Simulation summary

MS2 gives Ru3Ir (space group P-6m2) a D(E) averaged from about 0.2 eV below to about 0.2 eV above EF of 0.747 states/eV per atom, a ⟨vF⟩ of 6.107 10⁵ m/s and a ΔE (vs. P63/mmc phase) of 27.49 meV/atom.
rVV10 predicts that Nb2Ta3 (space group C2/m) has a D(E) averaged from about 0.2 eV below to about 0.2 eV above EF of 1.422 states/eV per atom.
PBEsol gives NaCl-type tin arsenide (at 1 GPa) a D(E) averaged from about 0.2 eV below to about 0.2 eV above EF of 0.308 states/eV per atom, a ⟨vF⟩ of 15.23 10⁵ m/s, a Hill-averaged shear modulus GH of 36.75 GPa, a VRH-averaged elastic modulus E of 95.38 GPa, an elastic stiffness coefficient c11 of 172.9 GPa and an elastic stiffness coefficient c12 of 31.33 GPa.
AM05 gives ScHfAu4 (space group P4/mmm, No. 123) a D(E) averaged from about 0.2 eV below to about 0.2 eV above EF of 0.277 states/eV per atom.